{"formula": "interstitial O near the interface of SiO2 on 4H-SiC(11-20)", "case": "1.0 Å into the amorphous SiO2 from interface 2, bonded to 2 Si at charge +2, bonded to 2 Si at charge -2", "xc": "HSE06", "remark": "one site in one model; its rebonding leaves an atom further out short of a bond; this method missed its lab check", "E(0/-2) − EV in terms of the 4H-SiC valence band edge [eV]": 2.50, "E_CBM − ε(0/-2) in 4H-SiC [eV]": 0.64, "trap energy ET − EV for the 0/-2 transition, with respect to the a-SiO₂ valence band [eV]": 4.63, "trap level (0/-2) below EC of a-SiO₂ [eV]": 2.84}